Calculated properties

We ran PET-MAD-S 1.6 (machine-learned potential) on cubic Rb₂MgCaF₆ (Fm3̄m) and found that its arithmetic mean of the Voigt and Reuss shear moduli is 34.15 GPa, its E_Hill is 86.95 GPa, its elastic modulus C11 is 123.7 GPa, its elastic modulus C12 is 33.96 GPa, its elastic modulus C44 is 28.42 GPa and its VRH Poisson's ratio is 0.273.